{"compound": "SiO2(101) (α-cristobalite, 4.9 single silanols/nm²)", "system": "reaction O-AlEt2* + H → O-AlEt* + C2H6 (ligand's removal by a hydrogen atom; following O-H* + AlEt3 → O-AlEt2* + C2H6; the grafted Al is bonded to one O and one OH of the surface), cell area 1.63 nm²", "method": "rev-vdW-DF2//r²SCAN+rVV10", "remark": "not checked against measurements", "initial-state adsorption energy ΔE_ads (negative if energetically favourable) [eV]": -0.07, "energy of reaction ΔEr (reactants and products both separated) [eV]": -1.16, "pre-desorption reaction energy E_rxn (vs. separated reactants) [eV]": -1.42, "desorption energy of the gas-phase product [eV]": 0.26}